Calculated properties

4H-carborundum, Ti$_{Si}$–P$_{Si}$ pair, 4H polytype, charge 0, spin 1/2, on the quasi-cubic site of Si and the quasi-cubic site of Si, about C1 symmetry, nucleus: Si with 4 C at 1.84 to 1.89 Å, 3.09 Å from the atom with the most spin; DD-PBE0 on HSE06 geometries; net spin on the atom (in its Voronoi cell): 0.011 electrons
Si (elemental silicon), Bi$_{Si}$–Au$_{Si}$ pair, charge +1, spin 3/2, about C3v symmetry, nucleus: Si with 4 Si at 2.35 to 2.36 Å, 5.92 Å from the atom with the most spin, mean of 6 alike; HSE06 (remark: the ground state is unsure); net spin on the atom (in its Voronoi cell): 0.032 electrons; net s spin on the atom (in its PAW sphere): 0.002 electrons; net p spin on the atom (in its PAW sphere): 0.013 electrons; net d spin on the atom (in its PAW sphere): 0.001 electrons
monoclinic HfO2 (P21/c), W on Hf's site next to Y on Hf's site, charge -1, spin 1, about C1 symmetry, nucleus: W with 7 O at 1.99 to 2.19 Å, part of the defect and with the most spin; PBEsol on HSE06 geometries; net spin on the atom (in its Voronoi cell): 1.361 electrons
HfZrO$_{4}$ (hafnium zirconate) (No. 7), V$_{O}$–Y$_{Hf}$ pair, polar orthorhombic phase, Hf and Zr in alternate (001) planes, charge 0, spin 1/2, on the O site with 2 Hf and 1 Zr at a mean 2.11 Å, about C1 symmetry, nucleus: Y with 7 O at 2.21 to 3.02 Å, part of the defect, 3.8 Å from the atom with the most spin; DD-PBE0 on HSE06 geometries; net spin on the atom (in its Voronoi cell): 0.192 electrons
monoclinic zirconium oxide (No. 14), Ta$_{Zr}$–Ca$_{Zr}$ pair, charge -2, spin 1/2, about C1 symmetry, nucleus: Ta with 7 O at 1.97 to 2.25 Å, part of the defect and with the most spin; HSE06; net spin on the atom (in its Voronoi cell): 0.640 electrons; net s spin on the atom (in its PAW sphere): 0.077 electrons; net p spin on the atom (in its PAW sphere): 0.001 electrons; net d spin on the atom (in its PAW sphere): 0.634 electrons; net f spin on the atom (in its PAW sphere): 0.001 electrons
GaAs (gallium(III) arsenide), V$_{As}$–Si$_{As}$ pair, charge -1, spin 1/2, about C1 symmetry, nucleus: Ga with 3 As at 2.51 to 2.65 Å and 1 Ga at 2.90 Å, 3.57 Å from the atom with the most spin; DD-PBE0 on HSE06 geometries (remark: this charge is never the stable one); net spin on the atom (in its Voronoi cell): 0.046 electrons
rutile stannic oxide, Ta$_{Sn}$–Ga$_{Sn}$ pair, charge +1, spin 1/2, about Cs symmetry, nucleus: Sn with 6 O at 2.06 to 2.07 Å, 4.66 Å from the atom with the most spin; r2SCAN on HSE06 geometries; net spin on the atom (in its Voronoi cell): -0.001 electrons
alpha-Al2O3 (R-3c), Si on Al's site next to Si on Al's site, charge -1, spin 1/2, about C3 symmetry, nucleus: Si with 3 O at 1.79 Å and 1 Si at 2.15 Å, part of the defect and with the most spin; HSE06 (remark: this charge is never the stable one); net spin on the atom (in its Voronoi cell): 0.507 electrons; net s spin on the atom (in its PAW sphere): 0.141 electrons; net p spin on the atom (in its PAW sphere): 0.156 electrons; net d spin on the atom (in its PAW sphere): 0.019 electrons
zinc-blende SiGe (F-43m), Ta on Si's site, an ordered alloy, charge -1, spin 1, about Td symmetry, nucleus: Ta with 4 Ge at 2.52 Å, part of the defect and with the most spin; PBEsol on HSE06 geometries; net spin on the atom (in its Voronoi cell): 1.111 electrons
alpha-quartz SiO2 (P3221), Sn on Si's site next to Sn on Si's site, charge -1, spin 1/2, about C1 symmetry, nucleus: Si with 4 O at 1.59 to 1.62 Å, 4.89 Å from the atom with the most spin; PBEsol on HSE06 geometries (remark: a lower, rearranged state exists); net spin on the atom (in its Voronoi cell): 0.006 electrons
beta-trisilicon tetranitride (No. 176), Rh$_{i}$, charge +2, spin 1/2, about Ci symmetry, nucleus: Si with 4 N at 1.72 to 1.76 Å, 3.5 Å from the atom with the most spin, mean of 2 alike; DD-PBE0 on HSE06 geometries; net spin on the atom (in its Voronoi cell): 0.002 electrons
GaP (gallium(III) phosphide), H$_{i}$–O$_{P}$ pair, charge +1, spin 1/2, about Cs symmetry, nucleus: P with 4 Ga at 2.33 to 2.36 Å, 2.33 Å from the atom with the most spin, mean of 2 alike; DD-PBE0 on HSE06 geometries (remark: this charge is never the stable one); net spin on the atom (in its Voronoi cell): 0.050 electrons
C (Fd-3m), Al on C's site next to N on C's site, charge -1, spin 1/2, about Cs symmetry, nucleus: C with 4 C at 1.53 to 1.55 Å, 2.35 Å from the atom with the most spin, mean of 2 alike; r2SCAN on HSE06 geometries; net spin on the atom (in its Voronoi cell): 0.031 electrons
diamond-cubic Ge (Fd-3m), W on Ge's site, at the measured lattice, charge -1, spin 1/2, about D2d symmetry, nucleus: Ge with 4 Ge at 2.44 to 2.46 Å, 4.01 Å from the atom with the most spin, mean of 8 alike; HSE06; net spin on the atom (in its Voronoi cell): 0.002 electrons; net p spin on the atom (in its PAW sphere): 0.001 electrons
monoclinic gallia, Fe$_{Ga}$–F$_{O}$ pair, charge 0, spin 2, on the O site with 3 Ga at a mean 1.91 Å and the Ga site with 6 O at a mean 2.00 Å, about C1 symmetry, nucleus: O with 3 Ga at 1.86 to 2.01 Å and 1 Fe at 2.19 Å, 2.19 Å from the atom with the most spin, mean of 2 alike; r2SCAN on HSE06 geometries; net spin on the atom (in its Voronoi cell): 0.048 electrons
A-type lanthanum(III) oxide, F$_{O}$–Al$_{La}$ pair, charge 0, spin 1/2, on the O site with 6 La at a mean 2.73 Å, about C1 symmetry, nucleus: F with 5 La at 2.56 to 2.91 Å and 1 O at 2.94 Å, part of the defect, 2.72 Å from the atom with the most spin; r2SCAN on HSE06 geometries (remark: the cell is far too small for this state); net spin on the atom (in its Voronoi cell): 0.002 electrons
GaN (gallium(III) nitride), Mn$_{Ga}$–F$_{N}$ pair, charge -1, spin 5/2, about C1 symmetry, nucleus: Mn with 3 N at 2.04 to 2.09 Å and 1 F at 2.09 Å, part of the defect and with the most spin; PBEsol on HSE06 geometries; net spin on the atom (in its Voronoi cell): 4.327 electrons
AlN (aluminium nitride), Mo$_{Al}$, charge +2, spin 1/2, about Cs symmetry, nucleus: Mo with 4 N at 1.88 to 1.95 Å, part of the defect and with the most spin; DD-PBE0 on HSE06 geometries; net spin on the atom (in its Voronoi cell): 0.759 electrons